compound & symmetry & case & functional & remark & result \\
\hline
reaction Rh(MeCp)(chd)* → Rh(MeCp)* + chd* on Rh(111) precovered with 5.7 NH per nm² & - & 1.57 nm² cell, chd: 1,3-cyclohexadiene & rev-vdW-DF2 & DFT didn't follow the whole path & Rh-C distance in the transition state (breaking bond) 2.12 Å; magnitude of the transition state's imaginary frequency (rigid slab) 156 cm-1; net Bader charge on the adsorbate in the transition state -0.07 e; zero-point correction to the forward barrier -0.09 eV \\
clean AlSb(110) & - & reaction PH3(g) → PH2* + H* (dissociative adsorption; PH2 goes to the Al atom and H to the Sb atom) at two bonded surface atoms (bare Al and bare Sb), 1.61 nm² cell & HSE06-D3(BJ)//r2SCAN+rVV10 & not checked against measurements & adsorption energy before reaction (negative if bound) -1.15 eV; reaction energy (from the separated reactants to the product) -0.32 eV; reaction energy (from the separated reactants to the product, at the best site found) -0.71 eV \\
β-Si$_{3}$N$_{4}$(0001) surface with 6.0 NH$_{2}$/nm² and 6.0 NH/nm² & - & reaction N-SiH2(NHtBu)* + H → N-SiH2* + tBuNH2 (ligand's removal by a hydrogen atom; following N-H* + SiH2(NHtBu)2 → N-SiH2(NHtBu)* + tBuNH2; the grafted Si is bonded to one NH of the surface), computational cell spanning 1.50 nm^2 & RPBE//r2SCAN+rVV10 & not checked against measurements; includes a rearrangement after desorption; the saddle covers only part of the step & overall barrier (largest rise from any state to a later one, desorption included) 0.50 eV \\
P21/c Hf$_{0.5}$Zr$_{0.5}$O$_{2}$ with 12.5% of the cations replaced by Ho, charge-balanced by O vacancies at 3.12% site concentration & - & relaxed lattice parameters and positions (zero stress), one Hf$_{14}$Zr$_{14}$Ho$_{4}$O$_{62}$ SQS, no configurational averaging & r2SCAN+rVV10 & not checked against measurements & mean optical permittivity 4.60 \\
clean rutile TiO$_{2}$(110) & - & reaction NH3 → NH2* + H* (dissociative adsorption), 1.15 nm² simulation cell & r2SCAN+rVV10 & sensitive to the slab's thickness & zero-point correction to the activation barrier (from the adsorbed state) -0.13 eV; zero-point correction to the transition-state energy (relative to the separated reactants) -0.01 eV; zero-point correction to the adsorption energy before reaction 0.12 eV; zero-point correction to the reaction energy (from the separated reactants to the product) 0.03 eV \\
amorphous phase of SrTiO$_{3}$ & - & reaction Ti-O + HF → Ti-F + H-O of one molecule with one Ti-O bond, one 1.79 Å Ti–O bond chosen for a low transition state, attacked Ti bonded to 5 O, leaving O bonded to 2 Ti and 1 Sr at 106° and 157° to the bond, in the product & r2SCAN+rVV10 & a learned potential made the glass; other bonds change too; the molecule falls apart with no barrier; the attacked bond doesn't fully break & Bader charge of the attacked Ti 2.28 e; Bader charge of the leaving O -1.31 e; Bader charge of the molecule's F -0.81 e; Bader charge of the transferred H 0.64 e \\
monoclinic (P21/c) Hf0.5Zr0.5O2 with Y on 6.25% of the cation sites and Cl on 3.12% of the anion sites & - & stress-free, one quasi-random Hf15Zr15Y2O62Cl2 cell & r2SCAN+rVV10 & not checked against measurements & Hill bulk modulus 172 GPa; Hill shear modulus 96 GPa \\
amorphous In-Ga-Zn oxide (In:Ga:Zn = 1:3:6) & - & Zn atom (bonded to 4 O; 2.74 Å from the defect) at interstitial H (charge -1; as H on metal; nearest metals Zn at 1.6 Å, Zn at 1.9 Å, Zn at 2.7 Å, Ga at 2.9 Å and Zn at 3.3 Å) & LAK on r2SCAN geometries & such values missed their lab check; a learned potential made the glass; usually not the lowest form at this charge; includes a lasting rearrangement of the glass & quadrupole coupling C_Q of ⁶⁷Zn 19.2 MHz \\
aqueous [VF2(OH)(H2O)3] & - & octahedral, triplet & B3LYP-D4/C-PCM with no outer waters & - & bond length from V to F 1.892 Å; bond length from V to hydroxide 1.867 Å; shortest bond length from V to water 2.131 Å; longest bond length from V to water 2.236 Å \\
gas-phase dissociative ionization e⁻ + AsMe2(SiMe3) → AsMe2 + SiMe3⁺ + 2 e⁻ & - & - & PBE0-D3(BJ)//ωB97X-D3(BJ) & not checked against measurements & thermochemical threshold energy at 0 K 9.01 eV \\
tetragonal (P42/nmc) Hf0.75Zr0.25O2 with Si on 3.12% of the cation sites & - & stress-free, one quasi-random Hf23Zr8SiO64 cell & DFT (r2SCAN) & not checked against measurements; the tetragonal cell is distorted, and is tetragonal only on average & mean optical permittivity 4.73 \\
C interstitial (C_i) near the interface, nitrided SiO$_{2}$ on 4H-SiC polar faces & - & 0.6 Å into the amorphous SiO2 from interface 2, the C face, (000-1), of 4H-SiC against nitrided SiO2, bonded to 1 C + 3 Si at charge +2, bonded to 1 C + 2 Si at charge -4 & hybrid DFT (HSE06) & one site in one model; its depth differs with its charge; this method missed its lab check & isotropic C-13 hyperfine coupling of the atom with the most spin (charge state +1) 395.2 MHz \\
non-crystalline In-Zn oxide of metal composition In:Zn = 2:1 & - & quenched structure 4, no defects & r2SCAN ΔSCF & such values missed their lab check; a learned potential made the glass & change in the mean binding-energy difference O 1s less In 3d (relative to crystalline In2O3) -0.18 eV; change in the mean binding-energy difference O 1s less Zn 2p (relative to crystalline ZnO) -0.56 eV \\
YAG (yttrium aluminum garnet) & Ia-3d & substitutional Fe impurity at the Al site, Wyckoff position 24d, 4-fold coordinated by O, mean distance 1.77 Å, chemical potentials at the lowest formation energy: Δμ(Fe) = 0 eV, Δμ(Al) = -4.1 eV (referenced to the elements) & r2SCAN with HSE06 band edges & not checked against measurements & formation energy with Fermi level in mid gap 0.22 eV \\
4H-SiC & P63mc & O on C's site next to interstitial H, on the quasi-cubic site of C, net spin 1 μB at charge 0 and 0 μB at charge -1, in a metastable form at charge 0 & DD-r2SCAN & from an extrapolated curve; such values missed their lab check & relaxation energy (charge -1, from the geometry of charge 0) 1.04 eV \\
m-zirconium dioxide & - & substitutional Os impurity at the Zr site, charge +2, spin 1, about C1 symmetry, nucleus: O with 1 Os at 2.09 Å, 3 Zr at 2.23 to 2.34 Å and 2 O at 2.38 to 2.39 Å, 2.09 Å from the atom with the most spin & r2SCAN on HSE06 geometries & - & quadrupole coupling eQVzz/h of ¹⁷O -6.19 MHz; net spin on the atom (in its Voronoi cell) 0.014 electrons \\
dissociation of adsorbed CH$_{3}$CNC(CH)CH$_{2}$ into adsorbed CH$_{2}$C(CH)N and CH$_{3}$C on the (101) surface of θ-CuAl$_{2}$, Al/Cu-terminated & - & - & harmonic transition-state theory on rev-vdW-DF2 & this method missed its lab check on barriers; the surface itself rearranges & log10 of the forward rate constant in s⁻¹ (200 °C) 4.0; log10 of the forward rate constant in s⁻¹ (300 °C) 5.5; log10 of the forward rate constant in s⁻¹ (400 °C) 6.6 \\
amorphous In-Ga-Zn oxide (In:Ga:Zn = 2:3:1) & - & O atom (neighbours Ga at 1.88 Å (which has 5 O), Ga at 1.89 Å (4 O), Zn at 2.10 Å (4 O), Zn at 2.12 Å (6 O)), defect-free, quenched sample 1, 1 eV broadening, energy scale calibrated to ZnO's measured peak & LAK with a full core hole on r2SCAN geometries & not checked against measurements; a learned potential made the glass & peak cross-section of the O K-edge absorption (1st of 4 peaks) 0.90 Mb; peak cross-section of the O K-edge absorption (2nd of 4 peaks) 0.75 Mb; peak cross-section of the O K-edge absorption (3rd of 4 peaks) 0.92 Mb; peak cross-section of the O K-edge absorption (4th of 4 peaks) 0.39 Mb \\
α-cristobalite SiO2(101) with 4.9 single silanols per nm² & - & band of the O-H stretch of hydrogen-bonded OH bonded to Hf and Si (one mode per cell) at the reacting site after the step Ge-O-H* + HfCl4 → Ge-O-HfCl3* + HCl (earlier: GeCl4 binds at O-H and loses Cl as HCl, then H2O replaces the grafted group's Cl with OH, releasing HCl (three times)), 1.6 nm² cell & r2SCAN+rVV10 & the product may have lower forms & mean length of the stretching bonds 0.985 Å; Cartesian force constant between the bond's two atoms (along the bond) 39.7 eV/Å²; hydrogen-bond length from H to O 2.02 Å \\
wurtzite AlN & P63mc & B on Al's site next to Mg on Al's site, charge +1, Cs symmetry, local vibrational mode: the highest of 2, mainly a stretch of N-B & DFT (r2SCAN) & - & isotope shift of the harmonic wavenumber (¹⁰B in place of ¹¹B at the defect's B) 32.4 cm-1; isotope shift of the harmonic wavenumber (¹⁵N in place of ¹⁴N at an N 1.48 Å from the defect's B) -10.1 cm-1 \\
amorphous In-Ga-Zn-O (In:Ga:Zn = 10:1:1) & - & O atom (of those within 4 Å) whose 1s level changes most at an O vacancy (charge 0) & LAK ΔSCF on r2SCAN geometries & not checked against measurements; a learned potential made the glass; some sites may ionize in a larger cell; some sites aren't minima in HSE06; some sites include a lasting rearrangement of the glass & core-level O 1s binding-energy shift (relative to its element's mean in the defect-free film, mean over 26 sites) 0.03 eV; core-level O 1s binding-energy shift (relative to its element's mean in the defect-free film, lowest of 26 sites) -0.61 eV; core-level O 1s binding-energy shift (relative to its element's mean in the defect-free film, highest of 26 sites) 0.63 eV; scatter (1σ) of the core-level O 1s binding-energy shift (over 26 sites) 0.37 eV; core-level O 1s binding-energy shift (relative to its element's mean in the defect-free film, mean over the 4 sites where it's bonded to 2 In and 1 Ga) 0.17 eV; core-level O 1s binding-energy shift (relative to its element's mean in the defect-free film, mean over the 6 sites where it's bonded to 3 In) -0.21 eV \\
outward diffusion of O at the Co/Si-terminated CoSi2(110) surface & - & the most weakly bound atom of an adsorbed layer of 9.9 O atoms/nm² (8 per cell), with the others left on the surface, from its most stable site up to 2.15 Å deep to that on the surface & rev-vdW-DF2 & not checked against measurements; metastable, as a structure with a displaced host atom lies lower; a lower minimum on the inner side makes the barrier from there higher; the saddle leads to a state with a displaced host atom; not the effective barrier, as the route passes a lower minimum that would trap the atom & energy of the saddle point relative to the starting site (without zero-point energy) 0.91 eV \\
non-crystalline In-Zn oxide of metal composition In:Zn = 1:3 & - & O atom (bonded to 4 Zn; 3.80 Å from the defect) at interstitial H (charge -1; as a hydroxyl; nearest metals In at 2.6 Å, Zn at 2.7 Å, In at 2.7 Å, Zn at 2.9 Å and Zn at 2.9 Å) & HSE06 on r2SCAN geometries & such values missed their lab check; a learned potential made the glass; it may ionize in a larger cell; metals trap two of the electrons, and in HSE06 such forms are almost never as stable as charge +1; includes a lasting rearrangement of the glass & quadrupole coupling C_Q of ¹⁷O 2.42 MHz \\
ligand redistribution WO$_{2}$Cl$_{2}$(g) + SiH$_{2}$I$_{2}$(g) → WO$_{2}$ClI(g) + SiH$_{2}$ClI(g) & - & - & r2SCAN-D4//ωB97X-D3(BJ) & not checked against measurements & reaction enthalpy at 298 K -8.1 kJ/mol \\
tetragonal (P42/nmc) HfO$_{2}$ doped with La on 6.25% of the cation sites, with compensating vacancies on 1.56% and uncompensated vacancies on 3.12% of the O sites & - & relaxed lattice parameters and positions (zero stress), one Hf$_{30}$La$_{2}$O$_{61}$ SQS, no configurational averaging & DFT (r2SCAN) & the same calculation in r2SCAN+rVV10 missed its lab check; the tetragonal cell is distorted, and is tetragonal only on average & energy relative to the polar Pca21 phase 25.7 meV per formula unit \\
gas-phase ion-pair formation e⁻ + SbCl2(OSiMe3) → SbCl(OSiMe3)⁺ + Cl⁻ + e⁻ & - & - & B2GP-PLYP-D3(BJ)//ωB97X-D3(BJ) & not checked against measurements & thermochemical threshold energy at 0 K 7.36 eV \\
extra Ir atom in borophosphosilicate glass with 3 B and 2 P per 14 Si & - & charge state 0, averaged over cells & DD-PBE0 on r2SCAN geometries & not checked against measurements; the glass is a bond-switching model & barrier to migrate 10 Å from its lowest site 2.52 eV \\
Ni2Al3 & P-3m1 & free-standing 1.2 nm thick (11-20) film, 6 atomic layers, 300 K, current along [0001] & RPBE on rescaled r2SCAN geometries & not checked against measurements & ballistic conductance per width (Fermi level shifted by -0.2 eV) 10.3 G₀/nm; ballistic conductance per width (Fermi level shifted by -0.1 eV) 9.59 G₀/nm; ballistic conductance per width (Fermi level shifted by +0.1 eV) 8.35 G₀/nm; ballistic conductance per width (Fermi level shifted by +0.2 eV) 8.32 G₀/nm \\
non-crystalline In-Zn oxide of metal composition In:Zn = 5:1 & - & O atom (bonded to 4 In; 3.28 Å from the defect) at an O vacancy holding one H (charge +1; as H on metal; the missing O was bonded to 1 In and 2 Zn; nearest metals Zn at 1.8 Å, Zn at 1.9 Å, In at 2.0 Å, In at 3.2 Å and In at 3.7 Å) & HSE06 on r2SCAN geometries & such values missed their lab check; a learned potential made the glass & quadrupole coupling C_Q of ¹⁷O 3.41 MHz \\
HfO$_{2}$ (hafnia) & Pca2$_{1}$ & substitutional Ti impurity at the Hf site, charge +1, spin 1/2, about C1 symmetry, nucleus: O with 3 Hf at 2.05 to 2.16 Å, 2.73 Å from the atom with the most spin & hybrid DFT (HSE06) & a lower, rearranged state exists; the electron may be partly the host's own & net p spin on the atom (in its PAW sphere) 0.031 electrons \\
HF$_{2}$⁻-induced Si–Si cleavage of Si(SiH$_{3}$)F$_{2}$-SiH$_{3}$ in water (cluster model for Si) & - & 6 additional explicit water molecules, 1 M etchant, associative mechanism & PBE0-D3(BJ)/SMD//B3LYP-D4 & this method missed its lab check; in ωB97M-V/SMD it lies below a neighboring minimum, so is no barrier from that side & Gibbs energy of the fourth transition state relative to the separated reactants (2 H transfers, 25 °C) 28.2 kJ/mol \\
gas-phase oxidative addition of HI to Rh(Me-amd)(CO)$_{2}$ to give RhH(Me-amd)I(CO)$_{2}$ & - & Me-amd: N,N'-dimethylacetamidinate & ωB97X-D3(BJ) & the path may end in a higher isomer of the product & reaction entropy at 298 K and 1 bar -162.0 J/(mol K); zero-point contribution to the reaction enthalpy 12.8 kJ/mol \\